{"formula": "TiNb2C", "sg": "Cmmm", "case": "(0 2 1)-oriented surface", "xc": "r2SCAN+rVV10", "work function [eV]": 4.49}
{"formula": "KSbCl4", "sg": "P2/c", "xc": "vdW-DF3-opt2", "cell volume per atom [Å^3/atom]": 29.2}
{"formula": "YZr2N3", "sg": "I4/mmm", "xc": "r2SCAN+rVV10", "density [g/cc]": 6.82, "energy relative to competing phases [meV per atom]": 46, "E_coh [eV per atom]": 7.12, "electronic density of states at the Fermi level N(E_F) [per eV per atom]": 0.25}
{"formula": "GaSiO3", "sg": "I41/a", "case": "(100) surface", "xc": "r2SCAN", "VBM depth below vacuum [eV]": 5.63}
{"formula": "Bi4Sb2Te3", "sg": "P-3m1", "xc": "HSE06", "computed E_g (direct) [eV]": 0.52, "bandgap calculated with spin–orbit coupling (SOC) [eV]": 0.00}
{"formula": "Hf8Zr7ReO32", "sg": "P1", "xc": "HSE06", "computed band gap [eV]": 3.15}
{"formula": "Ho3ScO6", "sg": "Ia-3", "case": "ISPIN = 1", "xc": "r2SCAN", "remark": "4f levels left out", "computed band gap [eV]": 4.36}
{"formula": "La3InN", "sg": "Cmcm", "case": "neutral N vacancy, N-rich", "xc": "r2SCAN", "E_f [eV]": 3.33}